With r2SCAN with spin–orbit coupling, we obtain for AlMnCu2Se4 (space group #82) a magnetocrystalline anisotropy constant of -0.074 MJ/m³ and an E$_{MCA}$ of -0.081 meV per magnetic atom. With r2SCAN with spin–orbit coupling, we obtain for CrWN2 (space group Amm2) a magnetocrystalline anisotropy constant of 1.00 MJ/m³ and an E$_{MCA}$ of 0.25 meV per magnetic atom. Calculations on HfCrAl (space group Amm2) with r2SCAN with spin–orbit coupling yield a magnetocrystalline anisotropy constant of 0.40 MJ/m³, an E$_{MCA}$ of 0.13 meV per magnetic atom, a magnetocrystalline anisotropy field μ₀H_A of 3.8 T, a magnetic hardness parameter of 2.65 and an upper limit of the energy product of 14 kJ/m³. Calculations on ZrFe$_4$Ge$_2$ (space group Pnnm) with r2SCAN with spin–orbit coupling yield a magnetocrystalline anisotropy constant of 0.42 MJ/m³, an E$_{MCA}$ of 0.065 meV per magnetic atom, a magnetocrystalline anisotropy field μ₀H_A of 0.91 T, a magnetic hardness parameter of 0.63 and an upper limit of the energy product of 263 kJ/m³.